{"formula": "H3PO4 attack on an AlF2(H2O)-NHAl(OH)2(H2O) cluster representing AlN with Al–N bond rupture in aqueous medium", "case": "3 further explicit waters, etchant at 1 mol/L, a path on which the metal first binds the new group", "xc": "ωB97M-V/C-PCM//B3LYP-D4", "remark": "this method missed its lab check; no saddle was found, so a constrained structure stands in for it; includes the metal's uptake of water; the metal may hold too few waters; forms with a further bridge, which can be much lower, were left out", "Gibbs energy of the second transition state relative to the separated reactants (Al-N breaks, 25 °C) [kJ/mol]": -10.3}
{"formula": "monoclinic ZrO2", "case": "pair made of interstitial H and a Ta substitutional on Zr, in its lowest form at each charge", "xc": "HSE06", "remark": "not checked against measurements", "relaxation volume (charge 0) [Å³]": -3.0, "slope of the formation energy with tensile biaxial strain in the (001) plane (charge 0) [meV/%]": -12, "slope of the formation energy with tensile strain under uniaxial stress along [100] (charge 0) [meV/%]": 5}
{"formula": "Al3GaP4", "sg": "P-43m", "case": "Ni substitutional on Ga, an ordered alloy, in the growth that favours it most, with chemical potentials relative to the elements of -0.66 eV for Ni and -0.74 eV for Ga", "xc": "r2SCAN with HSE06 band edges", "remark": "not converged with the cell's size; not checked against measurements", "formation energy with Fermi level at valence band top (charge +1) [eV]": 1.91}
{"formula": "AlRu", "sg": "Pm-3m", "case": "antisite disorder, long-range order parameter 0.75, where 1 is ordered and 0 random, begun with parallel moments, atoms at rest, averaged over directions", "xc": "PBEsol + Kubo-Greenwood", "remark": "not checked against measurements", "residual resistivity of one spin channel alone (spin parallel to the starting moments) [μΩ cm]": 320, "residual resistivity of one spin channel alone (spin antiparallel to the starting moments) [μΩ cm]": 330}
{"formula": "alpha-quartz GeO2", "sg": "P3121", "case": "pair made of an Y substitutional on Ge and a F substitutional on O, charge -1, spin 1/2, about C1 symmetry, nucleus: O with 2 Ge at 1.73 to 1.78 Å, 1.78 Å from the atom with the most spin", "xc": "PBEsol on HSE06 geometries", "remark": "this charge is never the stable one", "isotropic ¹⁷O hyperfine coupling a [MHz]": -63.0, "axial ¹⁷O hyperfine coupling b (A∥ = a + 2b) [MHz]": -8.01, "quadrupole coupling eQVzz/h of ¹⁷O [MHz]": -7.37, "net spin on the atom (in its Voronoi cell) [electrons]": 0.055}
{"formula": "2H-stacked MoSe2 (P63/mmc) in which ruthenium substitutes for 4.17% of the molybdenum atoms (impurity density 6.7×10²⁰ cm⁻³)", "case": "bulk layered crystal, periodic array of neutral dopants, at the undoped r2SCAN+rVV10 lattice, site symmetry mm2, no spin-orbit coupling", "xc": "r2SCAN on r2SCAN+rVV10 geometries", "remark": "not checked against measurements; another form is close in energy, and other methods may prefer it", "band velocity relative to the undoped band's (corrected for the array's band folding, conduction band, at the level that one electron per dopant would reach)": 0.99, "spectral weight kept by the unfolded band (conduction band, at the level that one electron per dopant would reach) [%]": 75, "share of the band on Ru (conduction band, at the level that one electron per dopant would reach) [%]": 2.8, "share of the band on the replaced atom before doping (conduction band, at the level that one electron per dopant would reach) [%]": 3.1}
{"formula": "interstitial Sn in amorphous Zr2Al2O7", "case": "charge +4, mean over cells' lowest sites", "xc": "r2SCAN", "remark": "a learned potential made the glass", "Bader charge of Sn [e]": 2.60, "net spin moment [μB]": 0.0}
{"formula": "amorphous gallium zinc oxide with an atomic Ga:Zn ratio of 1:2", "case": "O atom (bonded to 1 Ga and 2 Zn; to 1 Ga and 3 Zn without the defect; 3.01 Å from the defect) at an O vacancy (charge +2; the missing O was bonded to 1 Ga and 3 Zn; nearest metals Zn at 2.5 Å, Zn at 2.7 Å, Zn at 2.8 Å, Zn at 2.9 Å and Ga at 3.0 Å)", "xc": "LAK on r2SCAN geometries", "remark": "such values missed their lab check; a learned potential made the glass; includes a lasting rearrangement of the glass", "quadrupole coupling C_Q of ¹⁷O [MHz]": 4.11}
{"formula": "ZrHfO4", "sg": "Pc", "case": "pair made of a Si substitutional on Hf and a C substitutional on O, polar orthorhombic phase, Hf and Zr in alternate (001) planes, charge +2, on the O site with 2 Hf at 2.12 to 2.24 Å and 2 Zr at 2.15 to 2.26 Å, atom: O with 1 Si at 1.69 Å, 1 Zr at 2.19 Å and 1 Hf at 2.25 Å, 1.7 Å from the defect", "xc": "r2SCAN ΔSCF", "remark": "such values missed their lab check", "core-level O 1s binding-energy shift (relative to the same site in the perfect crystal) [eV]": 0.87, "core-level O 1s binding-energy shift (relative to the mean over O's sites in the perfect crystal) [eV]": 0.65, "initial-state part of the O 1s shift (relative to the same site in the perfect crystal) [eV]": 0.58, "final-state (screening) part of the O 1s shift (relative to the same site in the perfect crystal) [eV]": 0.29}
{"formula": "wurtzite Al0.75Sc0.25N:O with 6.25% anion-site substitution and 2.08% of cation sites vacant for charge compensation", "case": "(0001) film at +1% biaxial strain, one quasi-random Al35Sc12N45O3 cell, uniform polarization reversal through the layered hexagonal structure", "xc": "PBEsol", "spontaneous polarization (half the charge switched along c) [μC/cm²]": 105.4}
{"formula": "aqueous conversion of [MoO(C2O4)(OH)(H2O)2] (distorted octahedral, doublet, ligand bound by 2 carboxyl O) to [MoO(C2O4)(OH)(H2O)] (trigonal bipyramidal, doublet, ligand bound by 2 carboxyl O)", "case": "balanced by liquid water; ligand, in any protonation state: oxalate", "xc": "ωB97M-V/SMD//B3LYP-D4 with no outer waters", "remark": "not checked against measurements", "standard Gibbs energy change at 25 °C [kJ/mol]": 8.7}
{"formula": "polar orthorhombic (Pca21) Hf0.75Zr0.25O2 with Ga on 6.25% of the cation sites and compensating vacancies on 1.56% of the O sites", "case": "stress-free, one quasi-random Hf23Zr7Ga2O63 cell, uniform polarization reversal through the tetragonal structure", "xc": "r2SCAN", "remark": "not checked against measurements; the tetragonal structure is distorted", "switching barrier [meV per formula unit]": 47.8, "energy of the reversed state relative to the start, with the dopants left in place [meV per formula unit]": 32.9, "spontaneous polarization (half the charge switched along c) [μC/cm²]": 43.1}